First-principles data

[r2SCAN on HSE06 geometries] Si, gold–carbon complex (Au_{Si}–C_{i}), charge 0, spin 3/2, about Cs symmetry, nucleus: Si with 4 Si at 2.34 to 2.36 Å, 3.2 Å from the atom with the most spin, mean of 2 alike (remark: a state with opposed spins is lower; the ground state is unsure): atomic spin population (Voronoi partitioning) = 0.035 electrons